First-principles data

Q: What does derived from Boltzmann transport at a constant relaxation time (r2SCAN's bands fitted to HSE06's, with spin-orbit coupling), and from Boltzmann transport with scattering in proportion to the density of states (r2SCAN's bands fitted to HSE06's, with spin-orbit coupling) give for HgCdTeSe (space group R3m) (temperature: 300, bands: hse06)?
A: The thermopower of the undoped material at room temperature on which the two transport models agree is -67 μV/K.

Q: What does derived from Boltzmann transport at a constant relaxation time (r2SCAN's bands fitted to HSE06's, with spin-orbit coupling), and from Boltzmann transport with scattering in proportion to the density of states (r2SCAN's bands fitted to HSE06's, with spin-orbit coupling) give for PbRa3O (space group #194) (temperature: 300, bands: hse06)?
A: The thermopower of the undoped material at room temperature on which the two transport models agree is 0.0 μV/K.